crystal & space group & theory & remark & mixing enthalpy with respect to Pbcn SnO2 and Pbcn SiO2 [meV per atom] \\
\hline
SnSi3O8 & P2 & PBE+D3 & doubtful: it includes the strain energy of another functional's geometry & 83.51 \\